DFT results

Task: estimate the BEEF-vdW result for a (001) film of Ti5O2 (about 8 Å thick, with Hf for the outermost Ti).
Answer: density of states N(E) averaged over approximately EF ± 0.2 eV 0.859 states/eV per atom

Task: estimate the r2SCAN meta-GGA result for a tetragonal La5NS4(110) slab in I4/mmm, No. 139 (11.5 Å thick film).
Answer: density of states N(E) averaged over approximately EF ± 0.2 eV 0.479 states/eV per atom

Task: estimate the HSE12 result for orthorhombic Ag5Cu in Amm2, No. 38.
Answer: density of states N(E) averaged over approximately EF ± 0.2 eV 0.237 states/eV per atom

Q: What does r2SCAN+SOC give for triclinic PdAg2GaF6 in P-1, No. 2?
A: The density of states N(E) averaged over approximately EF ± 0.2 eV is 0.476 states/eV per atom.

Q: What does OFR2 give for tetragonal Hf2Zn in I4/mmm, No. 139?
A: The density of states N(E) averaged over approximately EF ± 0.2 eV is 0.702 states/eV per atom and the avg. Fermi velocity vF is 3.973 10⁵ m/s.

Task: estimate the HSE06 hybrid DFT result for AlBiS2 in P2/c.
Answer: density of states N(E) averaged over approximately EF ± 0.2 eV 0.087 states/eV per atom

Q: What does r2SCAN meta-GGA give for rhombohedral Ca4Zn3Sn in R-3m, No. 166?
A: The density of states N(E) averaged over approximately EF ± 0.2 eV is 0.632 states/eV per atom.

Task: estimate the HSE06 hybrid DFT result for the (001) surface of Sr2Rh3Sb4 in Fmmm (13.3 Å film).
Answer: density of states N(E) averaged over approximately EF ± 0.2 eV 0.478 states/eV per atom

Task: estimate the DFT (PBEsol) result for trigonal RuAgCu2 in P3m1, No. 156.
Answer: density of states N(E) averaged over approximately EF ± 0.2 eV 0.821 states/eV per atom, avg. Fermi velocity vF 4.081 10⁵ m/s, spin polarisation in the vicinity of the Fermi level 2.46 %, polycrystalline shear modulus in the Voigt-Reuss-Hill approximation 57.62 GPa, Young's modulus E in the Hill approximation 156.5 GPa and elastic tensor component C11 293.4 GPa

Q: What does HSE06 hybrid DFT give for a (001) surface slab of Hf2CoNi6 (ca. 12 Å thick, in the ordered crystal's own setting, outermost Ni sites occupied by Ru)?
A: The density of states N(E) averaged over approximately EF ± 0.2 eV is 0.598 states/eV per atom.

Task: estimate the r2SCAN meta-GGA result for a hexagonal Pd3Ni(0001) slab in P63/mmc, No. 194 (6.6 Å thick film) (remark: doubtful: the cells may be in different spin or electronic states, so their differences needn't come from the stated change).
Answer: density of states N(E) averaged over approximately EF ± 0.2 eV 1.274 states/eV per atom and spin polarisation in the vicinity of the Fermi level -66.57 %

Q: What does mBEEF give for a cubic TiNb2Mo(110) slab in F-43m, No. 216 (9.1 Å thick film)?
A: The density of states N(E) averaged over approximately EF ± 0.2 eV is 1.308 states/eV per atom.

Q: What does HSE06 hybrid DFT give for a rhombohedral Ni3Sn2(10-11) slab in R-3m, No. 166 (17.6 Å thick film)?
A: The density of states N(E) averaged over approximately EF ± 0.2 eV is 0.449 states/eV per atom.

Q: What does HSE12s give for a tetragonal Sr5MgIn4(110) slab in P4/mmm, No. 123 (8.6 Å thick film)?
A: The density of states N(E) averaged over approximately EF ± 0.2 eV is 0.742 states/eV per atom.

Q: What does DFT (PBEsol) give for tetragonal V2NiCu in P4/mmm, No. 123?
A: The density of states N(E) averaged over approximately EF ± 0.2 eV is 0.947 states/eV per atom, the avg. Fermi velocity vF is 3.419 10⁵ m/s, the polycrystalline shear modulus in the Voigt-Reuss-Hill approximation is 73.38 GPa, the Young's modulus E in the Hill approximation is 196.8 GPa, the elastic tensor component C11 is 366.6 GPa and the elastic tensor component C12 is 77.67 GPa.

Q: What does DFT (PBEsol) give for a tetragonal Sr2TaO4(100) slab in I4/mmm, No. 139 (10.0 Å thick film)?
A: The density of states N(E) averaged over approximately EF ± 0.2 eV is 0.383 states/eV per atom.

Task: estimate the N12 result for monoclinic Ag5Cu2 in C2/m, No. 12.
Answer: density of states N(E) averaged over approximately EF ± 0.2 eV 0.262 states/eV per atom

Q: What does DFT (PBEsol) give for a tetragonal ordered Sr1.5Ca0.5Zn(110) slab in P4mm, No. 99 (10.9 Å thick film)?
A: The density of states N(E) averaged over approximately EF ± 0.2 eV is 0.990 states/eV per atom.

Q: What does DFT-LDA give for a monoclinic Fe2Ni5(100) slab in C2/c, No. 15 (10.9 Å thick film)?
A: The density of states N(E) averaged over approximately EF ± 0.2 eV is 1.136 states/eV per atom, the spin polarisation in the vicinity of the Fermi level is -61.82 % and the maximum site-projected spin moment is 2.743 μ_B.

Q: What does r2SCAN meta-GGA give for a tetragonal V3W5(110) slab in P4/mmm, No. 123 (10.9 Å thick film)?
A: The density of states N(E) averaged over approximately EF ± 0.2 eV is 0.683 states/eV per atom.

Task: estimate the WC result for an orthorhombic Y2CuTe(100) slab in Cmcm, No. 63 (8.1 Å thick film).
Answer: density of states N(E) averaged over approximately EF ± 0.2 eV 0.949 states/eV per atom

Q: What does r2SCAN meta-GGA give for a monoclinic HfNb2MoC4(010) slab in C2/m, No. 12 (7.9 Å thick film)?
A: The density of states N(E) averaged over approximately EF ± 0.2 eV is 0.487 states/eV per atom.

Task: estimate the DFT (PBEsol) result for HfNb2WN4 in P-6m2.
Answer: density of states N(E) averaged over approximately EF ± 0.2 eV 0.366 states/eV per atom, polycrystalline shear modulus in the Voigt-Reuss-Hill approximation 181.6 GPa, Young's modulus E in the Hill approximation 461.2 GPa, elastic tensor component C11 606.0 GPa, elastic tensor component C12 206.8 GPa and elastic tensor component C13 191.2 GPa

Q: What does DFT (PBEsol) give for a rhombohedral LaIr2PdAl4(10-10) slab in R-3m, No. 166 (3.7 Å thick film) (remark: doubtful)?
A: The density of states N(E) averaged over approximately EF ± 0.2 eV is 0.567 states/eV per atom.